We ran r²SCAN on K8(H6TeO6)(P8O24)·2H2O (P-1, No. 2) and found that its dNN(H–O) is 0.97 Å, its dNN(P–O) is 1.48 Å, its dNN(Te–O) is 1.92 Å and its dNN(K–O) is 2.58 Å.

When SrCa2Al9 (R-3m) is calculated with r²SCAN, the D(EF) is 0.43 per eV per atom.

We ran r²SCAN on SrPd2Zn5 (Immm) and found that its electric field gradient (EFG) Vzz at strontium nuclei is 5.65 ×10²¹ V/m², its electric field gradient asymmetry η at the strontium nucleus is 0.36, its unsigned quadrupole coupling constant (QCC) of Sr is 41.7 MHz, its highest nuclear quadrupole resonance frequency of strontium is 6.87 MHz, its electric field gradient (EFG) Vzz at palladium nuclei is 2.05 ×10²¹ V/m² and its electric field gradient asymmetry η at the palladium nucleus is 0.32.

We ran r²SCAN+rVV10 on Bi2In2La (Cmcm, No. 63) and found that its closest Bi–Bi contact distance is 3.26 Å, its closest In–In contact distance is 3.26 Å and its dNN(La–Bi) is 3.33 Å.